Calculated properties

With LDA, we obtain for BaSrAl4O8 [P1] a volume of 13.8 Å^3/atom.